La₆NiSn₂ intermetallic [P-62m] | r²SCAN | formation energy -0.5 eV/atom
WTe₂ (tungsten telluride) [P-6m2] | r²SCAN+rVV10 shifted to the HSE06 gap | theoretical onset above band gap 0.03 eV | onset of direct absorption at 10 per μm 1.49 eV | direct absorption at 589 nm 19 per μm | efficiency of an ideal solar cell 0.5 μm thick by direct absorption 32.4 %
MgIrO₄ (magnesium iridium oxide) [Pnc2] | r²SCAN | largest spin moment within a sphere 0.76 μB | best other order less best altermagnet -33 meV per magnetic atom
BaCuFeCmO₅ [P4mm] | r²SCAN+U | formation energy -2.4 eV/atom
GeF3 [P42/mcm] | HSE06 | theoretical least direct gap 5.42 eV | theoretical band gap with spin-orbit coupling 5.41 eV
C₂₄H₁₈N₄O₆PdS₂ [P-1] | r²SCAN+rVV10 | mean Bader charge (N) -1.35 e | mean Bader charge (H) 0.10 e | mean Bader charge (Pd) 0.85 e | mean Bader charge (C) 0.18 e | mean Bader charge (O) -1.33 e | mean Bader charge (S) 3.15 e
Ga₂ZnSe₂S₂ [C2] | r²SCAN | elastic constant (C44) 41.6 GPa | elastic constant (C55) 18.7 GPa | elastic constant (C66) 40.1 GPa | elastic constant (C15) -1.4 GPa | elastic constant (C25) -0.2 GPa | elastic constant (C35) 0.5 GPa
Cs₃AcPu₂Te₆ (cesium actinium plutonium telluride) [C2/m] | r²SCAN+rVV10 | electrons per atom (filled shells, Pu 5f) 5.3 | band centre from the valence band top (filled shells, Pu 5f) -0.57 eV | electrons per atom (filled shells, Te 5s) 1.7 | band centre from the valence band top (filled shells, Te 5s) -10.09 eV | electrons per atom (filled shells, Te 5p) 4.7 | band centre from the valence band top (filled shells, Te 5p) -1.57 eV